Calculated properties

According to LDA+U, AmCl3 in P63/m has a magnetic moment of 1.50 μB/atom. According to HSE, the (11-20) surface of Ti2CSb in P63/mmc (8.0 Å film) (remark: doubtful) has a density of states within about 0.2 eV of the Fermi level of 0.431 states/eV per atom. At the r²SCAN+rVV10 level, a free-standing 2D crystal of monoclinic Sn2ZrF8 in C2/m, monoclinic (1-layer) (remark: doubtful) shows a hole mass (harmonic mean over directions) of 1.772 m_e. At the HSE level, a neutral missing Cu atom (v(Cu)) (site 1 of 4) in orthorhombic Cu6InSi in Pmm2, orthorhombic (32-atom supercell, referenced to the pure elements) (remark: doubtful: it includes the strain energy of another functional's geometry) shows a formation energy of 0.74 eV. At the GGA-PBEsol level, a Zn atom occupying an Au lattice site (Zn(Au)) (12-fold site) in tetragonal CaAu6Ge2 in P4/mmm, tetragonal (site fraction 1/24) shows a density of states within about 0.4 eV of the Fermi level of 0.309 states/eV per atom. At the mBEEF level, the (100) surface plane of monoclinic Ca2AlF8 in C2/m, monoclinic (8.8 Å thin film) (remark: doubtful: it includes the strain energy of another functional's geometry) shows a surface energy of 0.69 J/m2. At the DFT-LDA level, the (11-20) surface of FeCoNi3 in R3m (7.4 Å film) (remark: doubtful: it includes the strain energy of another functional's geometry) shows a surface energy of 3.38 J/m2. According to BEEF-vdW, the (100) surface plane of tetragonal BaZn3Ga in I4mm, tetragonal (4.5 Å thin film) has a density of states within about 0.2 eV of the Fermi level of 0.699 states/eV per atom. At the r²SCAN level, tetragonal V2PdCu in P4/mmm, tetragonal shows a density of states within about 0.4 eV of the Fermi level of 0.949 states/eV per atom. According to GGA-PBEsol, a Sn atom occupying a P lattice site (Sn(P)) in tetragonal AgZnPO4 in I-4, tetragonal (site fraction 1/5) has a net spin moment of the cell of 1 μB and a largest spin moment on one atom of 0.123 μB. At the r²SCAN level, the (110) surface of CeSi2 in I41/amd (5.7 Å film) shows a work function of 3.61 eV. According to r²SCAN+SOC, the (010) surface plane of orthorhombic BaMg5Pt2 in Immm, orthorhombic (12.2 Å thin film) (remark: doubtful: it includes the strain energy of another functional's geometry) has a surface energy of 0.77 J/m2.